Computed values

BaGa2Cl4 (P4/mmm) | r2SCAN+D3 | formation energy per atom -1.58 eV atom⁻¹
Fe3ZnN (#166) | r2SCAN | formation energy per atom -0.06 eV atom⁻¹
ScPdAs (#216) | r2SCAN+rVV10 | formation energy per atom -1.14 eV atom⁻¹
Sr3In8Pb2Te3 (P4/mmm) | r2SCAN+rVV10 | formation energy per atom -0.68 eV atom⁻¹
LiOH (#129) | rev-vdW-DF2 | formation energy per atom -1.62 eV atom⁻¹; vs expt.: formation enthalpy = -487.5 kJ/mol (298 K, reaction-solution calorimetry)
Ge5Te4I2 (#8) | vdW-DF-cx | formation energy per atom -0.15 eV atom⁻¹
Na3TaSeS3 (#160) | r2SCAN | formation energy per atom -1.29 eV atom⁻¹
Sb3O4Cl (#13) | r2SCAN+rVV10 | formation energy per atom -1.42 eV atom⁻¹
ScAl3O3N2 (#194) | r2SCAN | formation energy per atom -2.67 eV atom⁻¹
CeIrPt4Si (P4/mmm) | r2SCAN | formation energy per atom -0.83 eV atom⁻¹
Sr2Y5As5 (I4/mmm) | r2SCAN+rVV10 | formation energy per atom -1.46 eV atom⁻¹
Ag3GeTe4 (#121) | r2SCAN | formation energy per atom -0.08 eV atom⁻¹
InSBr (#59) | r2SCAN+rVV10 | formation energy per atom -0.87 eV atom⁻¹
RbBeNbO4 (#4) | r2SCAN | formation energy per atom -2.74 eV atom⁻¹
Be (#223) | r2SCAN | formation energy per atom 0.11 eV atom⁻¹
Rb2AgAsCl6 (#225) | r2SCAN+rVV10 | formation energy per atom -1.45 eV atom⁻¹
Lu2IrPd (#225) | PBEsol | formation energy per atom -0.94 eV atom⁻¹
Ho2Sb5 (#11) | r2SCAN+rVV10 | formation energy per atom -0.76 eV atom⁻¹
Os3Be (#194) | r2SCAN | formation energy per atom 0.26 eV atom⁻¹
LiSn(NH2)3 (#14) | r2SCAN+rVV10 | formation energy per atom -0.39 eV atom⁻¹
W3P2Se6F6 (#150) | r2SCAN+rVV10 | formation energy per atom -1.47 eV atom⁻¹
YSn (#63) | r2SCAN | formation energy per atom -0.85 eV atom⁻¹
IrI3 (#12) | r2SCAN+rVV10 | formation energy per atom -0.20 eV atom⁻¹
Rb3CuTiO4 (#12) | r2SCAN | formation energy per atom -2.06 eV atom⁻¹